Simulation summary

Compound; Symmetry; Functional; Calculated band gap Eg [eV]
Al5P3BiSb; R3m, #160; HISS; 0.43